First-principles data

## low-density a-InGaZnO4 model with ρ = 5.53 g·cm⁻³, Zn atom (bonded to 4 O; 3.45 Å from the defect) at interstitial H (charge -1; as H on metal; nearest metals In at 1.8 Å, In at 2.0 Å, In at 3.3 Å, Zn at 3.4 Å and Ga at 3.4 Å)
r2SCAN results
remark: not checked against measurements; a learned potential made the glass; usually not the lowest form at this charge; without the cell's charged background, about 0.2 eV higher per unit of positive charge; with the core hole its sign may differ
ΔEB(Zn 1s, initial state) with respect to the pristine-film Zn average: -0.35 eV
initial-state Zn 1s core-level binding energy shift relative to the same atom in the defect-free structure: -0.11 eV

## amorphous phase of In-Ga-Zn-O with 5:1:6 cation stoichiometry, Zn atom (bonded to 4 O; 3.79 Å from the defect) at an O vacancy holding one H (charge -1; as H on metal; the missing O was bonded to 3 In; nearest metals In at 1.9 Å, In at 2.2 Å, In at 2.4 Å, In at 2.5 Å and Ga at 3.6 Å)
r2SCAN results
remark: not checked against measurements; a learned potential made the glass; it may ionize in a larger cell; metals trap two of the electrons, and in HSE06 such forms are almost never as stable as charge +1; includes a lasting rearrangement of the glass; without the cell's charged background, about 0.2 eV higher per unit of positive charge; with the core hole its sign may differ
ΔEB(Zn 1s, initial state) with respect to the pristine-film Zn average: -0.23 eV
initial-state Zn 1s core-level binding energy shift relative to the same atom in the defect-free structure: -0.22 eV

## amorphous phase of In-Ga-Zn-O with 5:1:3 cation stoichiometry, Zn atom (bonded to 4 O; 3.82 Å from the defect) at interstitial H (charge -1; as H on metal; nearest metals In at 1.8 Å, In at 2.3 Å, In at 2.4 Å, Zn at 2.7 Å and In at 3.4 Å)
r2SCAN results
remark: not checked against measurements; a learned potential made the glass; usually not the lowest form at this charge; includes a lasting rearrangement of the glass; without the cell's charged background, about 0.2 eV higher per unit of positive charge; with the core hole its sign may differ
ΔEB(Zn 1s, initial state) with respect to the pristine-film Zn average: 0.23 eV
initial-state Zn 1s core-level binding energy shift relative to the same atom in the defect-free structure: 0.02 eV

## a-In-Zn-O (cation ratio In:Zn = 1:3), Zn atom (bonded to 5 O; 3.99 Å from the defect) at interstitial H (charge -1; as H on metal; nearest metals Zn at 1.8 Å, Zn at 1.9 Å, In at 2.1 Å, Zn at 2.9 Å and Zn at 3.0 Å)
r2SCAN results
remark: not checked against measurements; a learned potential made the glass; usually not the lowest form at this charge; without the cell's charged background, about 0.2 eV higher per unit of positive charge; with the core hole its sign may differ
ΔEB(Zn 1s, initial state) with respect to the pristine-film Zn average: -0.01 eV
initial-state Zn 1s core-level binding energy shift relative to the same atom in the defect-free structure: 0.06 eV

## a-Ga-Zn-O (cation ratio Ga:Zn = 1:1), Zn atom (neighbours O at 1.98, 2.04 and 2.09 Å; H at 1.68 Å; nearest metal Zn at 2.98 Å; 1.6 Å from the defect) at an O vacancy holding one H (charge +1; as H on metal; the missing O was bonded to 2 Ga and 2 Zn; nearest metals Zn at 1.6 Å, Zn at 1.9 Å, Ga at 3.1 Å, Zn at 3.1 Å and Ga at 3.2 Å)
r2SCAN results
remark: not checked against measurements; a learned potential made the glass; includes a lasting rearrangement of the glass; without the cell's charged background, about 0.2 eV higher per unit of positive charge; with the core hole its sign may differ
ΔEB(Zn 1s, initial state) with respect to the pristine-film Zn average: 0.48 eV
initial-state Zn 1s core-level binding energy shift relative to the same atom in the defect-free structure: 0.19 eV

## amorphous phase of In-Ga-Zn-O with 1:1:4 cation stoichiometry, Zn atom (bonded to 4 O; 3.47 Å from the defect) at an O vacancy (charge 0; the missing O was bonded to 1 In, 1 Ga and 2 Zn; nearest metals Ga at 1.6 Å, Zn at 1.7 Å, In at 2.4 Å, Zn at 2.6 Å and Zn at 3.3 Å)
r2SCAN results
remark: not checked against measurements; a learned potential made the glass; with the core hole its sign may differ
ΔEB(Zn 1s, initial state) with respect to the pristine-film Zn average: 0.29 eV
initial-state Zn 1s core-level binding energy shift relative to the same atom in the defect-free structure: -0.07 eV

## amorphous phase of In-Ga-Zn-O with 1:3:6 cation stoichiometry, Zn atom (bonded to 4 O; 3.45 Å from the defect) at interstitial H (charge -1; as H on metal; nearest metals Ga at 1.6 Å, Zn at 2.0 Å, Zn at 2.1 Å, Zn at 3.2 Å and Zn at 3.3 Å)
r2SCAN results
remark: not checked against measurements; a learned potential made the glass; usually not the lowest form at this charge; without the cell's charged background, about 0.2 eV higher per unit of positive charge; with the core hole its sign may differ
ΔEB(Zn 1s, initial state) with respect to the pristine-film Zn average: -0.06 eV
initial-state Zn 1s core-level binding energy shift relative to the same atom in the defect-free structure: -0.19 eV

## amorphous phase of In-Ga-Zn-O with 2:1:3 cation stoichiometry, Zn atom (bonded to 4 O; 2.83 Å from the defect) at interstitial H (charge -1; as H on metal; nearest metals Zn at 1.6 Å, Zn at 1.9 Å, Zn at 2.8 Å, Zn at 3.0 Å and In at 3.1 Å)
r2SCAN results
remark: not checked against measurements; a learned potential made the glass; the structure isn't a minimum in HSE06; usually not the lowest form at this charge; without the cell's charged background, about 0.2 eV higher per unit of positive charge; with the core hole its sign may differ
ΔEB(Zn 1s, initial state) with respect to the pristine-film Zn average: 0.07 eV
initial-state Zn 1s core-level binding energy shift relative to the same atom in the defect-free structure: 0.15 eV

## amorphous In-Zn oxide (In:Zn = 1:1), Zn atom (neighbours O at 1.94, 1.94, 2.03, 2.25 and 2.27 Å; nearest metal Zn at 2.94 Å; 2.42 Å from the defect) at interstitial H (charge +1; as a hydroxyl; nearest metals Zn at 2.4 Å, In at 2.5 Å, Zn at 2.6 Å, In at 2.6 Å and In at 2.7 Å)
r2SCAN results
remark: not checked against measurements; a learned potential made the glass; without the cell's charged background, about 0.2 eV higher per unit of positive charge; with the core hole its sign may differ
ΔEB(Zn 1s, initial state) with respect to the pristine-film Zn average: -0.14 eV
initial-state Zn 1s core-level binding energy shift relative to the same atom in the defect-free structure: 0.11 eV

## a-In-Zn-O (cation ratio In:Zn = 1:5), Zn atom (bonded to 4 O; 1.86 Å from the defect) at an O vacancy (charge +2; the missing O was bonded to 4 Zn; nearest metals Zn at 1.9 Å, Zn at 2.3 Å, Zn at 2.3 Å, Zn at 2.6 Å and Zn at 3.1 Å)
r2SCAN results
remark: not checked against measurements; a learned potential made the glass; without the cell's charged background, about 0.2 eV higher per unit of positive charge; with the core hole its sign may differ
ΔEB(Zn 1s, initial state) with respect to the pristine-film Zn average: 0.29 eV
initial-state Zn 1s core-level binding energy shift relative to the same atom in the defect-free structure: 0.11 eV

## amorphous In-Ga-Zn oxide (In:Ga:Zn = 2:1:1), Zn atom (bonded to 4 O; 3.05 Å from the defect) (the higher in shift of 2 such) at an O vacancy holding two H (charge 0; as two H on metals; the missing O was bonded to 2 Ga and 1 Zn; nearest metals Ga at 1.9 Å, Zn at 1.9 Å, Ga at 2.2 Å, Ga at 2.8 Å and In at 3.6 Å)
r2SCAN results
remark: not checked against measurements; a learned potential made the glass; includes a lasting rearrangement of the glass; with the core hole its sign may differ
ΔEB(Zn 1s, initial state) with respect to the pristine-film Zn average: 0.21 eV
initial-state Zn 1s core-level binding energy shift relative to the same atom in the defect-free structure: 0.13 eV

## amorphous In-Ga-Zn oxide (In:Ga:Zn = 1:1:2), Zn atom (bonded to 3 O and 1 H; to 4 O without the defect; 1.67 Å from the defect) at an O vacancy holding one H (charge -1; as H on metal; the missing O was bonded to 1 In and 2 Zn; nearest metals Zn at 1.9 Å, Zn at 2.3 Å, Zn at 2.9 Å, In at 2.9 Å and Zn at 3.3 Å)
r2SCAN results
remark: not checked against measurements; a learned potential made the glass; it may ionize in a larger cell; metals trap two of the electrons, and in HSE06 such forms are almost never as stable as charge +1; includes a lasting rearrangement of the glass; without the cell's charged background, about 0.2 eV higher per unit of positive charge; with the core hole its sign may differ
ΔEB(Zn 1s, initial state) with respect to the pristine-film Zn average: 0.56 eV
initial-state Zn 1s core-level binding energy shift relative to the same atom in the defect-free structure: 0.64 eV